DFT results

AgGaSiO₄ in R3c by PBEsol => minimum principal strain per unit electric field along the polar axis -2.22 pC/N, maximum thickness-shear electromechanical coupling coefficient k² 5.1 %, largest transverse piezoelectric stress coefficient e31,f of a film clamped in plane 0.30 C m⁻², max. harvester FoM e31,f²/ε 2.3 GPa